Calculations on β-Au2Al(100) (half a layer of Au termination above half a layer of Au and Au) with DFT-r2SCAN yield an average surface stress (fxx + fyy)/2 (positive in tension) of 2.6 N/m. With r2SCAN+rVV10 with HSE06 band edges, we obtain for V_Te in SrPTe3 (space group P2_1/c) (at (0.12, 0.19, 0.95), Wyckoff 4e, for the growth condition that minimizes the defect's E_f) (remark: further charges may be stable) a midgap formation energy of 0.63 eV. Calculations on Tb4N2Se3(31-2) (space group C2/m) (N termination above Tb4Se3, from the bulk band edges) with DFT-r2SCAN (remark: 4f levels left out) yield an EA of 3.03 eV. With DFT-r2SCAN, we obtain for the (001) surface of SmAu2Al2 (space group P4/nmm) (ending in Sm over Al) an electron work function of 2.73 eV. Calculations on In_Sc in Sc3InS6 (space group R3) (crystallographic site 3a located at 0, 0, 0) with r2SCAN with HSE06 band edges (remark: further charges may be stable) yield an E_ZPL (electron capture, initial charge +4) of 1.85 eV, a relaxation energy for electron capture in charge state +4 of 1.06 eV, a mean energy of the phonons coupled to electron capture by a center of charge +4 of 18 meV, a S (Huang–Rhys, lower bound) for e⁻ capture at q = +4 of 57.9, a classical barrier for nonradiative electron capture in the +4 charge state of 0.14 eV and a PL peak position for radiative electron capture by the +4 charge state of 0.78 eV. With DFT-r2SCAN, we obtain for the (10-11) surface of Sc4Zn2InGa (space group R-3m) (ending in half a plane of In over Sc) an average surface stress (fxx + fyy)/2 (positive in tension) of 1.2 N/m. Calculations on the N_S–H_i center in 2H-WS2 with DFT-HSE06 yield a pair binding energy (p-type limit, EF = Ev, positive means attraction) of 2.79 eV, a pair binding energy (EF = Ev + Eg/2, positive means attraction) of 3.01 eV, a pair binding energy (n-type limit, EF = Ec, positive means attraction) of 2.19 eV and a pair binding energy (neutral pair from neutral constituents, positive means attraction) of 3.81 eV. Calculations on SrSnSiS4(011) (space group P2_1/m) (SnS2 termination above SrS) with DFT-r2SCAN yield a surface relaxation Δz of the outer Sn atoms (relative to the slab center, outward positive) of -0.23 Å. With r2SCAN with HSE06 band edges, we obtain for Ti_i in LiNbO3-type MgTiO3 (in the growth regime where the defect forms most readily) (remark: further charges may be stable) an E_f(q = +4, EF = E_VBM) of -12.41 eV, an E_f(q = +3, EF = E_VBM) of -9.46 eV and an E_f(q = +2, EF = E_VBM) of -5.89 eV. Calculations on Mg_In in InAsSe3 (space group C2/m) with r2SCAN+rVV10 with HSE06 band edges (remark: further charges may be stable) yield a (0/−1) defect level above the top of the valence band of 0.30 eV and a (0/−1) defect level below the bottom of the conduction band of 0.58 eV. Calculations on Co_i migration in 3C-SiC (1+ charge state, unpaired electrons: 2) with CCSD(T) embedded in RPA+ (remark: The region's orbitals weren't clearly set apart from the rest in both structures, so the two regions may not be alike; The program warned of embedding_open_shell_cut; this method missed its lab check) yield a ΔEm for three-dimensional migration of 2.51 eV. With r2SCAN+rVV10, we obtain for a self-trapped hole (STH) in γ-GaSe (space group R3m) (remark: no self-trapped carrier was found) an E_trap of 0.00 eV.